Computed values

orthorhombic C2 Co1 Y1 (Amm2, #38), relaxed using the r2SCAN functional, a the shortest axis and c the longest / LAK / specific Sharvin conductance, (001) plane 0.209 ×10¹⁵ S/m² / specific Sharvin conductance, (100) plane 0.315 ×10¹⁵ S/m² / specific Sharvin conductance, (010) plane 0.221 ×10¹⁵ S/m² / specific Sharvin conductance, (110) plane 0.287 ×10¹⁵ S/m² / specific Sharvin conductance, (101) plane 0.297 ×10¹⁵ S/m² / specific Sharvin conductance, (011) plane 0.243 ×10¹⁵ S/m²
cubic Mg3 Ru2 (P4$_1$32, #213), cell and coordinates from the r²SCAN meta-GGA / DFT-HSE06 / specific Sharvin conductance, (001) plane 0.221 ×10¹⁵ S/m² / specific Sharvin conductance, (110) plane 0.229 ×10¹⁵ S/m² / specific Sharvin conductance, (111) plane 0.244 ×10¹⁵ S/m²
Hf5GaSn3 (P63/mcm), r2SCAN structure / r2SCAN + spin-orbit coupling / specific Sharvin conductance, (0001) plane 0.438 ×10¹⁵ S/m² / specific Sharvin conductance, (10-10) plane 0.258 ×10¹⁵ S/m² / specific Sharvin conductance, (11-20) plane 0.262 ×10¹⁵ S/m² / specific Sharvin conductance, (10-11) plane 0.394 ×10¹⁵ S/m²
Ca2MgPt2 (Immm) / r2SCAN + spin-orbit coupling (remark: not checked against measurements) / specific Sharvin conductance, (001) plane 0.362 ×10¹⁵ S/m² / specific Sharvin conductance, (100) plane 0.494 ×10¹⁵ S/m² / specific Sharvin conductance, (010) plane 0.516 ×10¹⁵ S/m² / specific Sharvin conductance, (110) plane 0.511 ×10¹⁵ S/m² / specific Sharvin conductance, (101) plane 0.497 ×10¹⁵ S/m² / specific Sharvin conductance, (011) plane 0.488 ×10¹⁵ S/m²
Y3Ni7B2 (P63/mmc), r2SCAN structure / DFT-HSE06 / specific Sharvin conductance, (0001) plane 0.416 ×10¹⁵ S/m² / specific Sharvin conductance, (10-10) plane 0.329 ×10¹⁵ S/m² / specific Sharvin conductance, (11-20) plane 0.326 ×10¹⁵ S/m² / specific Sharvin conductance, (10-11) plane 0.347 ×10¹⁵ S/m²
hexagonal Ag1 Lu1 Si1 (P-62m, #189), cell and coordinates from the r²SCAN meta-GGA / DFT-HSE06 / specific Sharvin conductance, (0001) plane 0.106 ×10¹⁵ S/m² / specific Sharvin conductance, (10-10) plane 0.0614 ×10¹⁵ S/m² / specific Sharvin conductance, (11-20) plane 0.0601 ×10¹⁵ S/m² / specific Sharvin conductance, (10-11) plane 0.0978 ×10¹⁵ S/m²
MoPt2-type VNi$_2$ / DFT-PBEsol (remark: not checked against measurements) / specific Sharvin conductance, (001) plane 0.626 ×10¹⁵ S/m² / specific Sharvin conductance, (100) plane 1.49 ×10¹⁵ S/m² / specific Sharvin conductance, (010) plane 1.18 ×10¹⁵ S/m² / specific Sharvin conductance, (110) plane 1.39 ×10¹⁵ S/m² / specific Sharvin conductance, (101) plane 1.43 ×10¹⁵ S/m² / specific Sharvin conductance, (011) plane 1.09 ×10¹⁵ S/m²
orthorhombic C2 Ni1 Y1 (Amm2, #38), relaxed using the r2SCAN functional, a the shortest axis and c the longest / LAK (remark: the lattice has imaginary phonons at 295 K in one or more functionals) / specific Sharvin conductance, (001) plane 0.171 ×10¹⁵ S/m² / specific Sharvin conductance, (100) plane 0.573 ×10¹⁵ S/m² / specific Sharvin conductance, (010) plane 0.277 ×10¹⁵ S/m² / specific Sharvin conductance, (110) plane 0.458 ×10¹⁵ S/m² / specific Sharvin conductance, (101) plane 0.497 ×10¹⁵ S/m² / specific Sharvin conductance, (011) plane 0.243 ×10¹⁵ S/m²
CaCu4In (F-43m), r2SCAN structure / DFT-PBEsol / specific Sharvin conductance, (001) plane 0.610 ×10¹⁵ S/m² / specific Sharvin conductance, (110) plane 0.661 ×10¹⁵ S/m² / specific Sharvin conductance, (111) plane 0.652 ×10¹⁵ S/m²
orthorhombic B3 C2 Y2 (Cmmm, #65), geometry optimized at the r²SCAN level, axis convention a < c < b / DFT-PBEsol / specific Sharvin conductance, (001) plane 0.475 ×10¹⁵ S/m² / specific Sharvin conductance, (100) plane 0.532 ×10¹⁵ S/m² / specific Sharvin conductance, (010) plane 0.671 ×10¹⁵ S/m² / specific Sharvin conductance, (110) plane 0.541 ×10¹⁵ S/m² / specific Sharvin conductance, (101) plane 0.518 ×10¹⁵ S/m² / specific Sharvin conductance, (011) plane 0.496 ×10¹⁵ S/m²
hexagonal Al1 Ni1 Y1 (P-62m, #189), cell and coordinates from the r²SCAN meta-GGA / DFT-HSE06 / specific Sharvin conductance, (0001) plane 0.751 ×10¹⁵ S/m² / specific Sharvin conductance, (10-10) plane 0.455 ×10¹⁵ S/m² / specific Sharvin conductance, (11-20) plane 0.460 ×10¹⁵ S/m² / specific Sharvin conductance, (10-11) plane 0.733 ×10¹⁵ S/m²
orthorhombic Ge1 Lu1 Ni1 (Pnma, #62), structure optimized with r2SCAN, axes chosen so that c > a > b / DFT-PBEsol / specific Sharvin conductance, (111) plane 0.526 ×10¹⁵ S/m²
orthorhombic La2 Sn1 Zn5 (Cmcm, #63), geometry optimized at the r²SCAN level, axis convention a < c < b / DFT-HSE06 / specific Sharvin conductance, (111) plane 0.325 ×10¹⁵ S/m²
hexagonal Cu1 Ga1 Hf1 (P6$_3$/mmc, #194), cell and coordinates from the r²SCAN meta-GGA / LAK (remark: the lattice has imaginary phonons at 295 K in one or more functionals) / specific Sharvin conductance, (0001) plane 0.721 ×10¹⁵ S/m² / specific Sharvin conductance, (10-10) plane 0.653 ×10¹⁵ S/m² / specific Sharvin conductance, (11-20) plane 0.673 ×10¹⁵ S/m² / specific Sharvin conductance, (10-11) plane 0.716 ×10¹⁵ S/m²
spinel CuRh2S4 (Fd-3m), r2SCAN structure / DFT-r2SCAN / specific Sharvin conductance, (001) plane 0.263 ×10¹⁵ S/m² / specific Sharvin conductance, (110) plane 0.291 ×10¹⁵ S/m² / specific Sharvin conductance, (111) plane 0.309 ×10¹⁵ S/m²
tetragonal Ir1 La1 P1 (I4$_1$md, #109), cell and coordinates from the r²SCAN meta-GGA / LAK / specific Sharvin conductance, (001) plane 0.298 ×10¹⁵ S/m² / specific Sharvin conductance, (100) plane 0.363 ×10¹⁵ S/m² / specific Sharvin conductance, (110) plane 0.422 ×10¹⁵ S/m² / specific Sharvin conductance, (101) plane 0.377 ×10¹⁵ S/m² / specific Sharvin conductance, (111) plane 0.426 ×10¹⁵ S/m²